Relaxed structures from a DFT study of interstitial O near the interface of orthorhombic Hf0.5Zr0.5O2(100) on amorphous SiO2

They can include metastable forms and reference structures, such as a clean host or a free molecule. Learned potentials proposed many of the starting structures, and made any amorphous part.

A periodic cell (Hf25O175Si37Zr25), relaxed in r2SCAN:
262
Lattice="11.3069 0 0 0.0483 11.343 0 0 0 25.8547" pbc="T T T"
O 9.704 8.001 0.002
O 11.201 10.28 0.036
O 6.752 1.084 0.154
O 2.885 6.01 0.159
O 4.96 7.656 0.218
O 7.281 8.846 0.239
O 9.327 1.912 0.302
O 0.362 6.793 0.305
O 4.885 4.123 0.398
O 2.464 10.925 0.361
Zr 2.439 1.857 0.95
Zr 9.13 4.142 0.961
Hf 1.107 4.988 0.95
Hf 3.577 9.304 1.04
Zr 11.316 8.615 1.188
Zr 4.663 5.848 1.293
Zr 6.857 10.704 1.259
Hf 10.486 0.626 1.439
Hf 5.93 2.796 1.363
Hf 8.249 7.415 1.398
O 8.82 10.755 1.732
O 4.274 1.605 1.76
O 10.935 3.708 1.834
O 6.615 6.21 1.851
O 1.887 8.458 1.87
O 7.711 3.338 2.436
O 2.049 3.433 2.436
O 5.339 10.102 2.384
O 0.964 1.108 2.454
O 8.916 5.632 2.589
O 4.187 7.936 2.648
O 9.933 7.943 2.558
O 6.51 1.038 2.738
O 3.231 5.608 2.67
O 11.063 10.251 2.685
O 0.724 6.148 2.931
O 5.31 4.051 2.997
O 7.507 8.7 2.954
O 3.036 10.742 3.019
O 9.815 1.635 3.111
Zr 4.622 0.528 3.611
Zr 0.287 2.878 3.622
Zr 2.451 7.354 3.619
Zr 7.083 5.139 3.656
Zr 9.298 9.714 3.723
Hf 7.977 1.835 4.02
Hf 3.452 4.105 4.026
Hf 10.334 6.323 4.022
Hf 5.676 8.615 3.952
Hf 1.286 10.905 3.976
O 3.523 2.014 4.44
O 10.361 4.265 4.515
O 5.848 6.559 4.463
O 1.269 8.816 4.494
O 8.126 11.122 4.521
O 0.54 1.306 5.025
O 5.099 10.361 5.019
O 7.325 3.581 5.057
O 2.777 5.845 5.138
O 9.599 8.116 5.06
O 1.709 3.584 5.243
O 8.498 5.854 5.23
O 3.966 8.112 5.249
O 6.217 1.316 5.327
O 10.746 10.408 5.271
O 4.718 4.287 5.703
O 0.213 6.546 5.723
O 6.993 8.833 5.666
O 2.506 11.11 5.705
O 9.204 2.043 5.76
Zr 2.342 1.828 6.285
Zr 9.14 4.114 6.315
Zr 4.599 6.383 6.284
Zr 0.11 8.659 6.277
Zr 6.897 10.913 6.288
Hf 10.415 0.662 6.606
Hf 5.9 2.911 6.646
Hf 8.151 7.453 6.604
Hf 3.685 9.711 6.603
Hf 1.396 5.17 6.68
O 6.454 6.258 7.108
O 1.963 8.586 7.129
O 4.175 1.762 7.162
O 10.986 4.014 7.176
O 8.724 10.881 7.18
O 0.87 1.168 7.594
O 9.928 7.981 7.648
O 5.432 10.279 7.647
O 7.66 3.456 7.707
O 3.188 5.697 7.727
O 11.085 10.251 7.83
O 8.791 5.725 7.871
O 4.316 8.028 7.852
O 6.572 1.183 7.968
O 2.039 3.439 7.966
O 7.551 8.63 8.317
O 9.836 1.782 8.427
O 5.256 3.975 8.385
O 0.785 6.3 8.36
O 3.103 10.855 8.367
Zr 4.773 0.69 8.944
Zr 6.911 5.272 8.941
Zr 2.546 7.492 8.897
Zr 9.275 9.766 8.887
Zr 0.24 2.921 8.979
Hf 10.236 6.454 9.194
Hf 1.268 10.871 9.168
Hf 8.005 1.944 9.307
Hf 5.73 8.783 9.286
Hf 3.462 4.113 9.374
O 5.748 6.739 9.671
O 1.228 8.797 9.657
O 10.35 4.394 9.84
O 3.598 2.038 10.002
O 8.364 11.306 9.998
O 0.751 1.28 10.104
O 9.636 8.188 10.247
O 2.746 5.887 10.309
O 5.199 10.542 10.261
O 7.366 3.705 10.354
O 8.423 6.011 10.42
O 10.767 10.422 10.375
O 3.919 8.296 10.534
O 6.27 1.481 10.59
O 1.653 3.599 10.7
O 4.913 4.545 10.888
O 0.039 6.577 11.046
O 7.06 9.011 10.956
O 2.281 10.864 11.114
O 9.194 2.236 11.15
Zr 9.063 4.316 11.492
Zr 4.458 6.532 11.463
Zr 0.184 8.702 11.47
Zr 2.264 1.572 11.599
Hf 9.975 0.419 11.671
Zr 6.764 10.981 11.705
Hf 5.946 3.052 11.894
Hf 1.254 5.295 11.89
Hf 8.256 7.599 11.852
O 6.397 6.506 12.154
O 3.906 2.919 12.344
O 1.884 8.283 12.32
O 10.845 4.014 12.55
Hf 3.355 9.643 12.467
O 0.264 1.474 12.568
O 8.464 11.175 12.652
O 3.07 5.764 12.925
O 9.918 8.194 12.9
O 8.762 5.824 13.008
O 10.987 10.343 12.974
O 3.362 0.583 13.097
O 5.985 1.335 13.093
O 7.354 3.854 13.181
O 4.613 7.822 13.227
O 5.306 10.356 13.179
Si 0.135 2.816 13.431
O 1.731 3.207 13.504
Si 6.115 7.328 13.588
O 7.336 8.334 13.577
O 4.269 3.207 13.741
Si 4.821 0.466 13.827
O 0.816 5.871 13.805
Si 10.351 9.286 14.044
Si 7.747 5.173 14.118
O 2.722 9.795 14.34
Si 2.289 6.096 14.383
O 6.435 6.059 14.598
Si 2.878 3.411 14.653
O 10.76 2.525 14.822
O 0.299 8.686 14.858
O 9.213 9.63 15.145
O 2.781 4.844 15.331
O 2.529 7.381 15.305
Si 1.853 8.859 15.292
O 4.788 0.661 15.454
O 8.604 4.959 15.472
O 2.737 2.214 15.702
O 0.28 0.217 15.985
Si 10.916 1.667 16.191
O 9.436 7.344 16.409
Si 4.091 1.736 16.463
O 4.962 3.127 16.555
Si 9.161 8.937 16.624
O 9.401 1.422 16.684
Si 9.337 5.757 16.689
O 1.721 9.482 16.801
O 10.739 5.001 16.995
O 0.421 2.61 17.23
Si 0.483 10.45 17.188
O 7.427 3.033 17.286
O 7.727 9.144 17.41
O 10.389 9.637 17.442
Si 5.986 3.581 17.735
Si 8.605 2.13 17.893
O 3.751 1.268 17.974
Si 11.002 3.798 18.066
O 6.05 5.16 18.102
O 8.589 5.558 18.093
O 0.8 11.337 18.509
O 9.659 3.09 18.676
O 7.958 0.964 18.787
Si 7.038 8.903 18.89
Si 7.288 5.794 18.983
O 5.544 2.784 19.065
O 5.432 9.077 19.203
O 0.594 4.324 19.279
O 7.255 7.362 19.278
Si 4.305 1.816 19.419
O 1.228 6.894 19.668
O 7.793 9.907 19.905
Si 8.396 0.03 20.027
Si 0.275 10.953 19.99
O 0.527 9.376 20.082
O 10.027 11.264 20.102
O 4.857 0.567 20.251
Si 1.107 5.416 20.33
O 3.289 2.612 20.413
O 7.423 5.024 20.389
O 3.059 8.702 20.403
Si 1.519 8.222 20.559
Si 4.662 8.778 20.625
O 2.578 5.054 20.856
O 0.962 0.443 21.142
O 5.028 4.388 21.187
O 5.186 7.423 21.346
O 7.924 0.766 21.357
Si 3.528 3.898 21.415
O 0.161 5.502 21.648
Si 6.542 4.585 21.669
O 5.015 9.899 21.747
Si 4.705 0.137 21.81
O 1.058 7.92 22.086
O 7.141 3.196 22.212
O 3.245 0.431 22.36
Si 7.212 1.617 22.489
Si 1.674 0.66 22.562
O 5.746 0.974 22.721
O 6.5 5.734 22.815
Si 0.452 6.598 22.82
Si 5.474 6.993 22.888
O 3.342 3.688 23.015
O 1.374 2.14 23.147
O 4.099 6.656 23.652
O 10.405 6.764 23.678
O 6.196 8.185 23.74
O 1.224 10.924 23.672
O 8.142 1.45 23.804
O 1.623 6.192 23.844
Si 2.491 2.859 24.125
Si 2.831 6.935 24.656
O 3.302 1.74 24.945
O 2.673 8.47 25.142
Si 5.901 8.674 25.237
Si 7.953 1.933 25.305
Si 10.205 6.454 25.272
Si 1.151 11.109 25.262
O 1.872 3.596 25.484
O 10.699 4.808 25.528
O 5.228 10.104 25.603
O 7.45 3.431 25.656
O 0.606 1.236 25.783
O 8.655 5.914 25.819

A periodic cell (Hf25O175Si37Zr25), relaxed in r2SCAN:
262
Lattice="11.3069 0 0 0.0483 11.343 0 0 0 25.8547" pbc="T T T"
O 9.688 7.983 0.006
O 11.182 10.268 0.04
O 2.873 6.008 0.132
O 6.73 1.065 0.152
O 4.946 7.657 0.231
O 9.307 1.863 0.259
O 0.35 6.777 0.3
O 7.268 8.837 0.262
O 4.881 4.11 0.39
O 2.442 10.918 0.365
Zr 9.12 4.11 0.934
Hf 1.101 4.975 0.944
Zr 2.426 1.835 0.952
Hf 3.56 9.306 1.062
Zr 11.302 8.598 1.186
Hf 5.917 2.773 1.349
Zr 4.646 5.837 1.274
Zr 6.841 10.695 1.269
Hf 10.467 0.606 1.433
Hf 8.236 7.39 1.398
O 8.805 10.731 1.74
O 4.262 1.586 1.771
O 10.925 3.676 1.816
O 6.599 6.186 1.844
O 1.871 8.435 1.872
O 7.698 3.312 2.417
O 2.036 3.403 2.441
O 5.334 10.076 2.403
O 0.945 1.081 2.458
O 3.208 5.577 2.64
O 8.905 5.602 2.577
O 9.923 7.919 2.557
O 6.495 1.018 2.738
O 4.168 7.914 2.664
O 11.048 10.229 2.686
O 0.709 6.12 2.923
O 5.298 4.022 2.995
O 7.499 8.657 2.973
O 3.023 10.717 3.014
O 9.795 1.616 3.102
Zr 4.612 0.502 3.617
Zr 0.274 2.849 3.612
Zr 7.07 5.111 3.642
Zr 2.433 7.322 3.616
Zr 9.282 9.69 3.722
Hf 7.96 1.81 4.014
Hf 3.442 4.075 4.008
Hf 10.316 6.298 4.01
Hf 5.663 8.583 3.961
Hf 1.271 10.88 3.978
O 3.508 1.983 4.447
O 10.345 4.237 4.505
O 5.833 6.523 4.459
O 1.263 8.791 4.493
O 8.105 11.097 4.519
O 0.524 1.279 5.028
O 5.08 10.331 5.027
O 7.312 3.554 5.054
O 2.775 5.809 5.112
O 9.589 8.088 5.059
O 1.695 3.554 5.226
O 8.486 5.829 5.218
O 6.194 1.29 5.328
O 3.965 8.076 5.277
O 10.732 10.379 5.269
O 4.702 4.246 5.706
O 0.208 6.518 5.708
O 6.98 8.805 5.677
O 2.495 11.076 5.713
O 9.185 2.012 5.752
Zr 2.327 1.8 6.281
Zr 9.132 4.082 6.295
Zr 4.597 6.336 6.287
Zr 0.097 8.628 6.271
Zr 6.87 10.885 6.288
Hf 10.387 0.633 6.607
Hf 8.142 7.424 6.597
Hf 3.67 9.675 6.617
Hf 5.882 2.878 6.654
Hf 1.391 5.136 6.652
O 6.456 6.224 7.1
O 1.949 8.555 7.13
O 4.159 1.734 7.181
O 10.98 3.97 7.154
O 8.7 10.832 7.168
O 0.85 1.125 7.597
O 9.914 7.955 7.647
O 7.654 3.425 7.713
O 3.171 5.655 7.688
O 5.42 10.233 7.657
O 8.812 5.689 7.847
O 11.057 10.216 7.823
O 2.026 3.386 7.932
O 4.297 7.985 7.896
O 6.556 1.156 7.974
O 0.783 6.269 8.338
O 7.53 8.566 8.346
O 9.797 1.744 8.421
O 5.266 3.948 8.406
O 3.084 10.813 8.393
Zr 0.212 2.895 8.95
Zr 6.977 5.212 8.91
Zr 2.525 7.443 8.9
Zr 9.236 9.742 8.886
Zr 4.774 0.64 8.956
Hf 1.228 10.829 9.142
Hf 10.248 6.438 9.189
Hf 7.963 1.922 9.343
Hf 3.45 4.032 9.346
Hf 5.711 8.705 9.32
O 5.75 6.609 9.679
O 1.221 8.773 9.65
O 10.347 4.369 9.802
O 3.564 1.95 10.021
O 8.291 11.267 9.977
O 0.672 1.232 10.11
O 2.779 5.825 10.236
O 9.622 8.166 10.245
O 5.206 10.484 10.25
O 7.35 3.7 10.404
O 8.449 5.98 10.41
O 10.724 10.397 10.362
O 6.229 1.466 10.64
O 1.647 3.552 10.628
O 3.956 8.223 10.632
O 4.734 4.276 11.016
O 0.051 6.574 11.02
O 7.027 8.927 11.008
O 9.219 2.213 11.122
O 2.169 10.834 11.15
Zr 4.491 6.373 11.428
Zr 2.183 1.578 11.518
Zr 9.106 4.275 11.477
Zr 0.154 8.683 11.462
Hf 10.006 0.417 11.677
Zr 6.743 10.945 11.7
Hf 8.272 7.544 11.841
Hf 1.313 5.323 11.91
Hf 5.958 3.021 12.095
O 6.427 6.351 12.181
O 1.856 8.253 12.309
O 10.931 4.053 12.52
Hf 3.22 9.677 12.474
O 0.273 1.511 12.609
O 8.47 11.132 12.606
O 3.135 5.76 12.798
O 9.894 8.212 12.89
O 3.397 0.712 13.001
O 8.828 5.768 13.002
O 10.974 10.354 12.96
O 6.032 1.209 13.119
O 7.56 3.708 13.236
O 5.185 10.283 13.164
O 1.939 3.265 13.252
O 4.72 7.571 13.346
Si 0.317 2.905 13.403
O 4.534 3.311 13.52
O 7.362 8.182 13.624
Si 6.272 7.058 13.673
Si 4.789 0.423 13.824
O 1.006 5.952 13.77
Si 10.272 9.335 14.033
Si 7.957 5.022 14.173
Si 3.198 3.525 14.378
Si 2.489 6.274 14.432
O 2.593 9.731 14.365
O 3.867 7.389 14.541
O 6.596 5.827 14.67
O 11.075 2.758 14.858
O 0.166 8.807 14.935
O 9.087 9.658 15.092
O 2.996 4.892 15.173
O 4.747 0.631 15.441
Si 1.712 8.866 15.429
O 2.877 2.348 15.455
O 8.855 4.907 15.499
O 2.057 7.306 15.684
O 0.294 0.344 15.983
Si 11.073 1.849 16.189
Si 4.085 1.81 16.381
O 9.422 7.386 16.424
O 5.086 3.095 16.548
O 9.512 1.717 16.568
Si 9.085 8.979 16.583
Si 9.437 5.801 16.745
O 1.613 9.623 16.883
O 10.854 5.13 17.148
Si 0.357 10.584 17.201
O 0.583 2.715 17.281
O 7.499 3.057 17.435
O 7.641 9.148 17.355
O 10.258 9.764 17.398
Si 6.019 3.545 17.793
O 3.616 1.405 17.889
Si 8.763 2.204 17.905
Si 11.144 3.869 18.139
O 8.584 5.565 18.079
O 6.047 5.126 18.168
O 0.473 0.158 18.535
O 8.288 0.893 18.698
O 9.799 3.146 18.732
Si 6.996 8.91 18.849
Si 7.298 5.804 18.988
O 5.523 2.707 19.08
O 7.254 7.379 19.248
O 5.397 9.063 19.182
Si 4.192 1.84 19.365
O 0.756 4.327 19.357
O 1.312 6.922 19.691
O 7.737 9.937 19.849
O 0.654 9.43 19.946
Si 8.434 0.005 20.03
Si 0.234 10.97 20.035
O 4.623 0.514 20.154
O 3.262 2.679 20.416
O 7.467 5.077 20.418
Si 1.203 5.461 20.382
O 10.001 11.072 20.424
O 3.093 8.735 20.519
Si 1.548 8.268 20.562
Si 4.699 8.806 20.644
O 2.662 5.143 20.968
O 0.989 0.47 21.135
O 7.823 0.869 21.223
O 5.091 4.355 21.212
Si 3.575 3.922 21.448
O 5.236 7.453 21.359
O 0.189 5.549 21.648
Si 4.661 0.165 21.74
Si 6.593 4.622 21.696
O 5.117 9.954 21.72
O 0.958 8.014 22.059
O 7.236 3.265 22.266
O 3.234 0.363 22.409
Si 7.182 1.67 22.429
Si 1.672 0.654 22.571
O 5.67 1.12 22.571
O 6.516 5.765 22.845
Si 0.426 6.666 22.806
Si 5.489 7.02 22.9
O 3.387 3.68 23.046
O 1.402 2.14 23.158
O 4.106 6.686 23.653
O 10.381 6.77 23.677
O 1.179 10.927 23.672
O 8.061 1.377 23.765
O 1.616 6.277 23.813
O 6.197 8.214 23.759
Si 2.518 2.851 24.137
Si 2.831 6.963 24.648
O 3.316 1.729 24.966
O 2.673 8.49 25.157
Si 7.926 1.894 25.266
Si 10.193 6.439 25.266
Si 5.888 8.678 25.257
Si 1.129 11.1 25.261
O 1.879 3.584 25.491
O 10.694 4.793 25.516
O 7.444 3.4 25.626
O 5.217 10.107 25.631
O 0.591 1.228 25.787
O 8.645 5.891 25.814

A periodic cell (Hf25O175Si37Zr25, charge +1, net moment 1 μB), relaxed in r2SCAN:
262
Lattice="11.3069 0 0 0.0483 11.343 0 0 0 25.8547" pbc="T T T"
O 9.684 7.995 -0.002
O 11.174 10.261 0.037
O 2.831 5.988 0.06
O 6.734 1.079 0.156
O 4.723 7.768 0.235
O 9.305 1.888 0.278
O 0.341 6.766 0.282
O 7.168 8.815 0.275
O 2.439 10.848 0.334
O 4.869 4.171 0.406
Zr 9.097 4.127 0.944
Zr 2.426 1.846 0.975
Hf 1.06 4.954 0.955
Zr 11.319 8.588 1.186
Hf 5.902 2.812 1.349
Zr 4.616 5.917 1.259
Zr 6.864 10.727 1.278
Hf 10.475 0.614 1.431
Hf 8.225 7.414 1.393
Hf 3.645 9.527 1.354
O 1.952 8.434 1.745
O 8.812 10.734 1.716
O 4.265 1.593 1.793
O 10.906 3.69 1.831
O 6.556 6.243 1.832
O 7.687 3.34 2.42
O 2.02 3.426 2.444
O 0.958 1.089 2.467
O 5.373 10.129 2.478
O 3.194 5.607 2.609
O 8.872 5.636 2.577
O 9.924 7.938 2.55
O 6.509 1.055 2.735
O 4.184 7.955 2.744
O 11.058 10.238 2.676
O 0.697 6.162 2.904
O 5.292 4.03 3.012
O 7.507 8.675 2.984
O 3.044 10.73 3.013
O 9.797 1.619 3.102
Zr 0.264 2.869 3.633
Zr 2.423 7.332 3.632
Zr 4.678 0.578 3.688
Zr 7.055 5.133 3.651
Zr 9.286 9.706 3.727
Hf 7.973 1.839 4.021
Hf 3.436 4.104 4.008
Hf 10.3 6.323 4.014
Hf 5.695 8.597 4.026
Hf 1.253 10.911 4
O 3.497 2.014 4.446
O 10.333 4.26 4.498
O 5.847 6.544 4.488
O 1.262 8.812 4.453
O 8.095 11.116 4.514
O 0.512 1.303 5.035
O 7.303 3.58 5.058
O 2.771 5.835 5.099
O 9.582 8.112 5.058
O 5.075 10.362 5.057
O 1.687 3.579 5.226
O 8.484 5.849 5.229
O 6.171 1.321 5.309
O 3.968 8.096 5.302
O 10.746 10.399 5.26
O 4.684 4.267 5.711
O 0.212 6.546 5.69
O 6.981 8.833 5.705
O 2.495 11.099 5.699
O 9.173 2.031 5.75
Zr 2.319 1.828 6.299
Zr 9.114 4.102 6.31
Zr 4.585 6.362 6.315
Zr 0.089 8.645 6.281
Zr 6.865 10.92 6.312
Hf 10.371 0.648 6.622
Hf 8.134 7.439 6.621
Hf 3.668 9.699 6.635
Hf 5.864 2.911 6.671
Hf 1.372 5.157 6.665
O 10.964 3.991 7.144
O 6.443 6.246 7.13
O 1.942 8.578 7.119
O 4.154 1.755 7.177
O 8.693 10.84 7.161
O 0.84 1.142 7.594
O 9.909 7.968 7.643
O 7.638 3.45 7.725
O 3.149 5.679 7.696
O 5.424 10.252 7.682
O 11.04 10.234 7.82
O 2.007 3.408 7.93
O 8.796 5.707 7.862
O 4.306 7.99 7.884
O 6.542 1.178 7.96
O 0.754 6.283 8.336
O 9.774 1.763 8.403
O 5.251 3.983 8.415
O 7.52 8.57 8.358
O 3.075 10.836 8.374
Zr 0.191 2.907 8.95
Zr 6.97 5.232 8.934
Zr 2.518 7.469 8.908
Zr 9.221 9.748 8.902
Zr 4.767 0.657 8.974
Hf 1.222 10.851 9.143
Hf 10.226 6.455 9.203
Hf 5.698 8.727 9.34
Hf 7.945 1.929 9.357
Hf 3.437 4.054 9.363
O 1.185 8.789 9.633
O 10.333 4.386 9.803
O 5.764 6.634 9.761
O 3.535 1.981 9.974
O 8.25 11.269 9.952
O 0.632 1.251 10.103
O 9.587 8.17 10.248
O 2.742 5.839 10.264
O 5.164 10.495 10.284
O 7.324 3.714 10.421
O 8.412 5.985 10.438
O 10.706 10.416 10.364
O 3.877 8.23 10.502
O 6.196 1.493 10.638
O 1.618 3.566 10.622
O 0.035 6.573 11.025
O 6.991 8.93 11.04
O 9.205 2.207 11.101
O 4.669 4.289 11.051
O 2.213 10.889 11.079
Zr 4.465 6.431 11.443
Zr 2.188 1.58 11.501
Zr 9.091 4.274 11.485
Zr 0.126 8.703 11.454
Hf 10.014 0.431 11.69
Zr 6.734 10.982 11.718
Hf 1.255 5.286 11.866
Hf 8.216 7.537 11.896
Hf 5.966 3.09 12.127
O 1.809 8.357 12.315
O 6.302 6.228 12.388
Hf 3.291 9.695 12.418
O 10.911 3.979 12.5
O 0.302 1.48 12.613
O 8.47 11.146 12.601
O 3.015 5.883 12.862
O 4.504 7.979 12.884
O 9.881 8.212 12.883
O 3.452 0.823 12.965
O 8.864 5.76 13.002
O 10.969 10.357 12.966
O 6.073 1.306 13.135
O 5.241 10.393 13.176
O 1.941 3.264 13.256
O 7.636 3.687 13.251
Si 0.323 2.871 13.414
O 4.55 3.394 13.573
O 7.381 8.109 13.663
Si 4.822 0.512 13.823
O 0.803 5.821 13.788
Si 6.309 6.969 13.879
Si 10.316 9.305 14.032
Si 8.086 4.971 14.213
O 4.784 7.484 14.236
O 2.694 9.862 14.296
Si 3.188 3.506 14.394
Si 2.27 6.124 14.361
O 6.802 5.765 14.849
O 0.27 8.747 14.85
O 11.096 2.672 14.87
O 9.177 9.622 15.133
O 2.914 4.88 15.181
O 2.414 7.411 15.293
Si 1.828 8.914 15.266
O 4.784 0.691 15.442
O 2.872 2.34 15.476
O 9.069 4.82 15.477
O 0.348 0.259 16.011
Si 11.086 1.753 16.198
Si 4.104 1.84 16.396
O 9.531 7.333 16.405
O 9.526 1.61 16.581
O 5.06 3.158 16.556
Si 9.19 8.919 16.611
Si 9.539 5.751 16.741
O 1.734 9.512 16.784
O 10.952 5.099 17.195
Si 0.497 10.47 17.195
O 0.589 2.614 17.298
O 7.511 3.074 17.343
O 7.755 9.102 17.388
O 10.397 9.663 17.421
Si 6.048 3.581 17.767
O 3.66 1.419 17.903
Si 8.739 2.188 17.863
O 8.635 5.551 18.049
Si 11.175 3.792 18.14
O 6.098 5.157 18.157
O 0.791 11.294 18.557
O 8.165 0.935 18.688
O 9.79 3.116 18.694
Si 7.075 8.892 18.87
Si 7.365 5.799 18.981
O 5.575 2.745 19.07
O 5.462 9.034 19.162
O 7.342 7.367 19.295
Si 4.257 1.859 19.367
O 0.815 4.219 19.35
O 1.333 6.866 19.683
O 7.778 9.949 19.867
Si 8.449 0.04 19.995
Si 0.3 10.903 20.044
O 4.699 0.531 20.149
O 0.572 9.332 20.189
O 10.053 11.171 20.227
O 3.322 2.677 20.43
O 7.504 5.043 20.401
Si 1.182 5.395 20.356
O 3.108 8.716 20.447
Si 1.591 8.18 20.606
Si 4.718 8.794 20.6
O 1.004 0.447 21.148
O 2.598 5.091 21.052
O 5.088 4.425 21.221
O 7.92 0.868 21.253
O 5.234 7.445 21.339
Si 3.596 3.913 21.474
O 0.058 5.499 21.532
Si 4.696 0.154 21.727
Si 6.612 4.63 21.68
O 5.112 9.934 21.691
O 1.17 7.793 22.142
O 7.212 3.259 22.262
O 3.269 0.364 22.401
Si 7.219 1.663 22.43
Si 1.704 0.641 22.57
O 5.724 1.068 22.578
O 6.568 5.794 22.823
Si 0.405 6.483 22.768
Si 5.483 6.997 22.869
O 3.455 3.626 23.074
O 1.431 2.122 23.171
O 4.08 6.533 23.544
O 1.552 5.83 23.715
O 10.404 6.736 23.668
O 1.214 10.908 23.674
O 8.09 1.403 23.778
O 6.04 8.217 23.8
Si 2.544 2.826 24.154
Si 2.745 6.642 24.439
O 2.334 8.22 24.79
O 3.331 1.709 25.003
Si 7.929 1.914 25.275
Si 10.181 6.441 25.262
Si 5.762 8.716 25.295
Si 1.123 11.089 25.26
O 1.891 3.562 25.514
O 10.669 4.785 25.524
O 7.429 3.416 25.635
O 5.163 10.171 25.717
O 0.604 1.216 25.797
O 8.632 5.907 25.813
